First-principles data

We ran PBEsol+DMFT on the (010) surface of NbSi2C3 [Imm2] (9.7 Å film) and found that its max. long-lived d moment (PM state) is 0.098 μB, its highest instantaneous on-site magnetic moment of the d electrons is 1.622 μB and its quasiparticle mass renormalization is 1.051.
We ran PBEsol+DMFT on a (101)-oriented LaCr₂P₂ surface [I4/mmm] (film thickness 10.7 Å) and found that its max. long-lived d moment (PM state) is 3.320 μB and its highest instantaneous on-site magnetic moment of the d electrons is 3.593 μB.
When Ge substituting for Mn in Li2MnBr5 [Cm] (1 in 4) is calculated with PBEsol+DMFT, the max. long-lived d moment (PM state) is 4.659 μB and the highest instantaneous on-site magnetic moment of the d electrons is 4.697 μB.
We ran PBEsol+DMFT on a (110)-oriented monoclinic nickel tungstate surface (film thickness 10.6 Å) (remark: not the ground state) and found that its max. long-lived d moment (PM state) is 1.864 μB and its highest instantaneous on-site magnetic moment of the d electrons is 1.907 μB.
When Co₇P₄ [P6̄m2] is calculated with PBEsol+DMFT, the max. long-lived d moment (PM state) is 0.820 μB and the highest instantaneous on-site magnetic moment of the d electrons is 1.537 μB.
We ran PBEsol+DMFT on Mn₃RhN [P4̄m2] and found that its max. long-lived d moment (PM state) is 3.381 μB and its highest instantaneous on-site magnetic moment of the d electrons is 3.587 μB.
When ruthenium incorporated on the cobalt sublattice (RuCo) in Heusler Co₂MnGa (1 in every 16 substituted) is calculated with PBEsol+DMFT, the max. long-lived d moment (PM state) is 3.261 μB and the highest instantaneous on-site magnetic moment of the d electrons is 3.478 μB.
When Mn3GaC [R-3m] is calculated with PBEsol+DMFT, the max. long-lived d moment (PM state) is 2.398 μB and the highest instantaneous on-site magnetic moment of the d electrons is 2.919 μB.
When MnCu₃Al₆ [P3m1] is calculated with PBEsol+DMFT, the max. long-lived d moment (PM state) is 1.187 μB and the highest instantaneous on-site magnetic moment of the d electrons is 2.157 μB.
When CaMn₂Bi₂ [P3̄m1] is calculated with PBEsol+DMFT, the max. long-lived d moment (PM state) is 4.757 μB and the highest instantaneous on-site magnetic moment of the d electrons is 4.783 μB.
When manganese incorporated on the zinc sublattice (MnZn) (site 3 of 3) in 6H-zinc sulphide (1 in every 18 substituted) is calculated with PBEsol+DMFT, the max. long-lived d moment (PM state) is 4.772 μB and the highest instantaneous on-site magnetic moment of the d electrons is 4.796 μB.
We ran PBEsol+DMFT on a film, in (010) orientation, of MnIr₅ (t ≈ 11 Å, outermost Ir atoms replaced with Pt) and found that its max. long-lived d moment (PM state) is 3.015 μB and its highest instantaneous on-site magnetic moment of the d electrons is 3.333 μB.